Calculated properties

Crystal	Symmetry	Method	Result
Cr1 Mn2 O9 Pb2	No. 2	r²SCAN+U	elastic stiffness constant C44 19.7 GPa; elastic stiffness constant C55 26.5 GPa; elastic stiffness constant C66 56.0 GPa; elastic stiffness constant C14 0.5 GPa; elastic stiffness constant C15 -2.6 GPa; elastic stiffness constant C16 -0.7 GPa
Cr1 N1 O5 Ta2	No. 12	r²SCAN+U shifted to the HSE06 gap	E_onset (direct absorption, α = 1/μm) 3.56 eV; computed E_onset − Eg 0.42 eV; E_onset (direct absorption, α = 10/μm) 3.82 eV; α at 589 nm (direct transitions only) 0.00 per μm; ideal solar cell efficiency for a 0.5 μm thick absorber with direct absorption only 1.1 %
Nb2 Si1	No. 140	DFT-r2SCAN	mean atoms-in-molecules (AIM) basin volume for Nb 16.1 Å^3; mean atoms-in-molecules (AIM) basin volume for Si 16.6 Å^3
C1 Te5 V4	No. 12	r²SCAN+rVV10	mean atoms-in-molecules (AIM) basin volume for V 10.5 Å^3; mean atoms-in-molecules (AIM) basin volume for C 12.5 Å^3; mean atoms-in-molecules (AIM) basin volume for Te 31.5 Å^3
Ag5 Br2 S4 V1	No. 38	DFT-r2SCAN	V–S nearest-neighbor distance 2.18 Å; Ag–S nearest-neighbor distance 2.50 Å; Ag–Br nearest-neighbor distance 2.72 Å
Ba1 F1 H1 Se1	No. 38	DFT-r2SCAN	formation energy -2.17 eV/atom
CuSn4	P4/mmm	DFT-r2SCAN	formation energy 0.13 eV/atom
Hf1 Se4 Zr2	No. 12	DFT-r2SCAN	N(EF) with SOC 0.38 per eV per atom
Ge2 La1 Rh2	No. 139	DFT-r2SCAN	average imaginary part of the interband relative permittivity (800–2500 nm) 25
C12H40As2Mn3N8S8	No. 2	r²SCAN+rVV10	elastic stiffness constant C44 6.0 GPa; elastic stiffness constant C55 8.6 GPa; elastic stiffness constant C66 7.0 GPa; elastic stiffness constant C14 3.1 GPa; elastic stiffness constant C15 1.5 GPa; elastic stiffness constant C16 0.4 GPa
PtCu4Ag	P-1	DFT-r2SCAN	Cu–Cu nearest-neighbor distance 2.53 Å; Pt–Cu nearest-neighbor distance 2.57 Å; Cu–Ag nearest-neighbor distance 2.59 Å
Bi1 Mg5	No. 59	DFT-r2SCAN	mean atoms-in-molecules (AIM) basin volume for Mg 17.7 Å^3; mean atoms-in-molecules (AIM) basin volume for Bi 53.9 Å^3